{"formula": "monoclinic Co2P2O7·2H2O", "sg": "P21/c, No. 14", "xc": "HSE", "largest sphere-integrated Co moment magnitude [μ_B]": 2.65}